First-principles data

Crystal & Symmetry & Method & Result \\
\hline
La$_{3}$AsP & C2/m, monoclinic & MACE-MPA-0 (machine-learned potential) & polycrystalline shear modulus in the Voigt-Reuss-Hill approximation 14.90 GPa; modulus of elasticity (Hill average) 39.19 GPa; maximum phonon frequency at Γ (simulation cell) 244.2 cm⁻¹; excess enthalpy over a mechanical mixture of P$\bar{3}$m1 La$_{3}$P$_{2}$ and P$\bar{3}$m1 La$_{3}$As$_{2}$ 1.529 meV/atom; isotropic Poisson ratio (VRH) 0.315; polycrystalline P-wave velocity 3.239 km s⁻¹ \\
Ga5NP4 & R3m & DFT (PBEsol) & polycrystalline shear modulus in the Voigt-Reuss-Hill approximation 50.66 GPa; modulus of elasticity (Hill average) 128.5 GPa; C$_{11}$ 160.5 GPa; C$_{12}$ 62.40 GPa; C$_{13}$ 47.40 GPa; C$_{33}$ 195.9 GPa \\
CsBiSTe & R3m, rhombohedral & DFT (LDA) & polycrystalline shear modulus in the Voigt-Reuss-Hill approximation 19.48 GPa; modulus of elasticity (Hill average) 49.75 GPa; C$_{11}$ 62.85 GPa; C$_{12}$ 19.16 GPa; C$_{13}$ 26.77 GPa \\
Zn2SnGeN4 & I-4 & PET-OMat-S+D3(BJ) (machine-learned potential) & polycrystalline shear modulus in the Voigt-Reuss-Hill approximation 79.44 GPa; modulus of elasticity (Hill average) 202.9 GPa; C$_{11}$ 212.0 GPa; C$_{12}$ 117.7 GPa; C$_{13}$ 122.2 GPa; C$_{33}$ 218.3 GPa \\
SrHg$_{2}$Mg$_{2}$ & I4/mmm, tetragonal & MACE-MPA-0 (machine-learned potential) & polycrystalline shear modulus in the Voigt-Reuss-Hill approximation 8.10 GPa; modulus of elasticity (Hill average) 22.40 GPa; C$_{11}$ 33.89 GPa; C$_{12}$ 32.87 GPa; C$_{13}$ 26.37 GPa; C$_{33}$ 49.38 GPa \\
PtSnS & Pca2$_{1}$, orthorhombic & PET-MAD-S 1.6 (machine-learned potential) & polycrystalline shear modulus in the Voigt-Reuss-Hill approximation 67.32 GPa; modulus of elasticity (Hill average) 168.9 GPa; isotropic Poisson ratio (VRH) 0.255; polycrystalline P-wave velocity 4.570 km s⁻¹; polycrystalline transverse sound velocity 2.622 km s⁻¹; Debye temperature derived from elastic moduli 321.9 K \\
Rh$_{7}$Sn & Fm$\bar{3}$m, cubic & DFT (PBEsol) & polycrystalline shear modulus in the Voigt-Reuss-Hill approximation 136.2 GPa; modulus of elasticity (Hill average) 348.7 GPa; C$_{11}$ 388.6 GPa; C$_{12}$ 201.7 GPa; C$_{44}$ 175.4 GPa; isotropic Poisson ratio (VRH) 0.280 \\
K2LaBiS4 & P2/m & DFT (PBEsol) & polycrystalline shear modulus in the Voigt-Reuss-Hill approximation 23.76 GPa; modulus of elasticity (Hill average) 59.77 GPa; isotropic Poisson ratio (VRH) 0.258; polycrystalline P-wave velocity 4.160 km s⁻¹; polycrystalline transverse sound velocity 2.377 km s⁻¹ \\
CsZnInBr$_{2}$Cl$_{4}$ & C2, monoclinic & DFT (PBEsol) & polycrystalline shear modulus in the Voigt-Reuss-Hill approximation 5.94 GPa; modulus of elasticity (Hill average) 15.95 GPa; maximum phonon frequency at Γ (simulation cell) 265.7 cm⁻¹; excess enthalpy over a mechanical mixture of P312 CsZnInCl$_{6}$ and P312 CsZnInBr$_{6}$ -0.855 meV/atom; isotropic Poisson ratio (VRH) 0.343; polycrystalline P-wave velocity 2.668 km s⁻¹ \\
PdPtH$_{6}$ & R$\bar{3}$, rhombohedral & PET-MAD-S 1.6 (machine-learned potential) & polycrystalline shear modulus in the Voigt-Reuss-Hill approximation 15.07 GPa; modulus of elasticity (Hill average) 40.65 GPa; C$_{11}$ 63.07 GPa; C$_{12}$ 28.62 GPa; C$_{13}$ 36.16 GPa; C$_{33}$ 83.44 GPa \\
Pt$_{2}$CdCu & P4/mmm, tetragonal & MACE-MPA-0 (machine-learned potential) & polycrystalline shear modulus in the Voigt-Reuss-Hill approximation 60.67 GPa; modulus of elasticity (Hill average) 161.8 GPa; C$_{11}$ 244.7 GPa; C$_{12}$ 99.46 GPa; C$_{13}$ 140.3 GPa; C$_{33}$ 210.8 GPa \\
HfS$_{2}$ & Fd$\bar{3}$m, cubic & PET-OMAD-S (machine-learned potential) & polycrystalline shear modulus in the Voigt-Reuss-Hill approximation 29.35 GPa; modulus of elasticity (Hill average) 72.21 GPa; C$_{11}$ 73.02 GPa; C$_{12}$ 30.40 GPa; C$_{44}$ 36.36 GPa; isotropic Poisson ratio (VRH) 0.230 \\
YCuOTe & P4/nmm & DFT (r2SCAN) & polycrystalline shear modulus in the Voigt-Reuss-Hill approximation 36.45 GPa; modulus of elasticity (Hill average) 95.29 GPa; C$_{11}$ 173.8 GPa; C$_{12}$ 43.05 GPa; C$_{13}$ 52.37 GPa \\
In$_{4}$BP$_{3}$Sb$_{2}$ & Cm, monoclinic & DFT (PBEsol) & polycrystalline shear modulus in the Voigt-Reuss-Hill approximation 32.08 GPa; modulus of elasticity (Hill average) 82.35 GPa; maximum phonon frequency at Γ (simulation cell) 655.8 cm⁻¹; isotropic Poisson ratio (VRH) 0.283; H$_{V}$ (empirical estimate) 4.845 GPa; polycrystalline P-wave velocity 4.470 km s⁻¹ \\
Cd$_{6}$HgSe$_{3}$Te$_{4}$ & R3m, rhombohedral & MACE-MPA-0 (machine-learned potential) & polycrystalline shear modulus in the Voigt-Reuss-Hill approximation 12.75 GPa; modulus of elasticity (Hill average) 34.21 GPa; C$_{11}$ 57.20 GPa; C$_{12}$ 27.23 GPa; C$_{13}$ 23.10 GPa; C$_{33}$ 63.48 GPa \\
ordered K$_{0.5}$Na$_{0.5}$CaBr$_{3}$ & R3, rhombohedral & MACE-MPA-0+D3(BJ) (machine-learned potential) & polycrystalline shear modulus in the Voigt-Reuss-Hill approximation 8.48 GPa; modulus of elasticity (Hill average) 22.53 GPa; C$_{11}$ 33.58 GPa; C$_{12}$ 17.77 GPa; C$_{13}$ 16.77 GPa; C$_{33}$ 27.88 GPa \\
HfTi2In & Pmmm & PET-MAD-S 1.6 (machine-learned potential) & polycrystalline shear modulus in the Voigt-Reuss-Hill approximation 44.39 GPa; modulus of elasticity (Hill average) 115.2 GPa; isotropic Poisson ratio (VRH) 0.297; polycrystalline P-wave velocity 4.312 km s⁻¹; polycrystalline transverse sound velocity 2.315 km s⁻¹; Debye temperature derived from elastic moduli 285.9 K \\
TiPb$_{2}$O$_{6}$ & P$\bar{3}$1m, trigonal & SevenNet-0 (machine-learned potential) & polycrystalline shear modulus in the Voigt-Reuss-Hill approximation 62.15 GPa; modulus of elasticity (Hill average) 160.4 GPa; C$_{11}$ 216.3 GPa; C$_{12}$ 123.0 GPa; C$_{13}$ 86.60 GPa; C$_{33}$ 155.7 GPa \\
BaMn$_{2}$P$_{2}$O & P4/mmm, tetragonal & SevenNet-l3i5 (machine-learned potential) & polycrystalline shear modulus in the Voigt-Reuss-Hill approximation 35.81 GPa; modulus of elasticity (Hill average) 96.08 GPa; maximum phonon frequency at Γ (simulation cell) 534.0 cm⁻¹; isotropic Poisson ratio (VRH) 0.341; polycrystalline P-wave velocity 5.342 km s⁻¹; polycrystalline transverse sound velocity 2.622 km s⁻¹ \\
Ti$_{2}$NbCu$_{6}$ & P6/mmm, hexagonal & PET-MAD-S 1.6 (machine-learned potential) & polycrystalline shear modulus in the Voigt-Reuss-Hill approximation 43.10 GPa; modulus of elasticity (Hill average) 116.6 GPa; C$_{11}$ 240.1 GPa; C$_{12}$ 95.21 GPa; C$_{13}$ 70.61 GPa; C$_{33}$ 235.1 GPa \\
NaLa2InTe4 & P2/m & MACE-MPA-0 (machine-learned potential) & polycrystalline shear modulus in the Voigt-Reuss-Hill approximation 14.85 GPa; modulus of elasticity (Hill average) 37.45 GPa; isotropic Poisson ratio (VRH) 0.261; polycrystalline P-wave velocity 2.978 km s⁻¹; polycrystalline transverse sound velocity 1.694 km s⁻¹; Debye temperature derived from elastic moduli 168.0 K \\
ordered ScTiSi$_{0.25}$Ge$_{0.75}$ & I4mm, tetragonal & PET-OMat-S (machine-learned potential) & polycrystalline shear modulus in the Voigt-Reuss-Hill approximation 52.60 GPa; modulus of elasticity (Hill average) 133.1 GPa; maximum phonon frequency at Γ (simulation cell) 314.1 cm⁻¹; excess enthalpy over a mechanical mixture of P4/nmm ScTiSi and P4/nmm ScTiGe 0.358 meV/atom; isotropic Poisson ratio (VRH) 0.266; polycrystalline P-wave velocity 5.980 km s⁻¹ \\
Nb$_{3}$AsN & Pm$\bar{3}$m, cubic & MACE-MPA-0 (machine-learned potential) & polycrystalline shear modulus in the Voigt-Reuss-Hill approximation 33.58 GPa; modulus of elasticity (Hill average) 96.55 GPa; C$_{11}$ 379.3 GPa; C$_{12}$ 197.5 GPa; C$_{44}$ 14.63 GPa; isotropic Poisson ratio (VRH) 0.438 \\
AgLi2LaP2 & P-3m1 & DFT (LDA) & polycrystalline shear modulus in the Voigt-Reuss-Hill approximation 26.86 GPa; modulus of elasticity (Hill average) 72.04 GPa; C$_{11}$ 140.9 GPa; C$_{12}$ 40.99 GPa; C$_{13}$ 41.46 GPa; C$_{33}$ 150.2 GPa \\